First-principles data

Within DFT (r2SCAN), ZrNb5N6 [R32] (+3% biaxial strain in the (10-10) plane) (remark: doubtful: the average over energy may be far from the value at the Fermi level itself, and can even change the other way) is found to have a DOS near E$_{F}$ (about ±0.4 eV) of 0.277 states/eV per atom. Within DFT (PBE), Cu2NiSn [F-43m] (remark: without LO-TO splitting) is found to have a top zone-centre optical mode of 200 1/cm. Within MACE-MPA-0 (machine-learned potential), orthorhombic Sr$_{2}$HfTiO$_{6}$ [Amm2] (+0.75% biaxial strain parallel to (001)) is found to have a volume per atom of 13.6 Å^3/atom. trigonal PbSi$_{3}$C$_{2}$Ge$_{2}$ [P3m1] was studied in rVV10, where its lattice parameter a equals 3.225 Å, its c equals 15.24 Å, its density equals 5.575 g cm⁻³ and its mean nearest-neighbor separation equals 2.184 Å. rhombohedral PbAl$_{2}$ZrO$_{6}$ [R32] was studied in DFT (PBE), where its theoretical E$_{g}$ equals 2.23 eV. Ca3BaS [Pm-3m] was studied in PET-OMAD-S (machine-learned potential), where its volume per atom equals 36.7 Å^3/atom. Within DFT (PBEsol), trigonal Mg$_{2}$STe [P3m1] is found to have a density of 3.146 g cm⁻³, a mean nearest-neighbor separation of 2.532 Å, a lattice parameter a of 4.278 Å, a c of 6.936 Å and a mean Mg-site bond distance (CN = 4) of 2.623 Å. Within optB88-vdW, tetragonal Sr$_{2}$TiRuO$_{6}$ [I4/m] (-3.6% biaxial strain parallel to (100)) is found to have a DOS near E$_{F}$ (about ±0.2 eV) of 0.395 states/eV per atom, a DOS spin polarization near E$_{F}$ of -21.10 % and a largest single-site spin moment (m$_{max}$) of 0.972 μB.